Compound  Space group  Functional  Result
MgICl  C2/m  r2SCAN+rVV10 shifted to the HSE06 gap  refractive index at 589 nm (at 25° from a) 1.93; refractive index at 589 nm (at 45° from c) 1.95; refractive index at 589 nm (along b) 1.97
Cs2LaGdS4  P-3m1  r2SCAN+rVV10 shifted to the HSE06 gap  refractive index at 589 nm (across c) 2.30; refractive index at 589 nm (along c) 2.22
Li₄US₅  I4/m  r2SCAN shifted to the HSE06 gap  refractive index at 589 nm (across c) 3.32; refractive index at 589 nm (along c) 4.22
FeV(P2O7)2  P1  r2SCAN+U shifted to the HSE06 gap  refractive index at 589 nm (at 38° from b) 2.02; refractive index at 589 nm (at 24° from a) 2.09; refractive index at 589 nm (at 40° from c) 2.35
TlNpWO6  C2/m  r2SCAN shifted to the HSE06 gap  refractive index at 589 nm (along b) 2.25; refractive index at 589 nm (at 25° from c) 2.27; refractive index at 589 nm (at 60° from a) 2.30
BaCu(TeO3)2  C2/c  r2SCAN shifted to the HSE06 gap  refractive index at 589 nm (at 35° from a) 1.80; refractive index at 589 nm (at 35° from c) 1.94; refractive index at 589 nm (along b) 1.95
BaSc₂O(BO₃)₂  R32  r2SCAN shifted to the HSE06 gap  refractive index at 589 nm (across c) 1.62; refractive index at 589 nm (along c) 1.64
C4H8BF4LiO  P21/c  r2SCAN+rVV10 shifted to the HSE06 gap  refractive index at 589 nm (at 12° from a) 1.45; refractive index at 589 nm (at 32° from c) 1.46; refractive index at 589 nm (along b) 1.47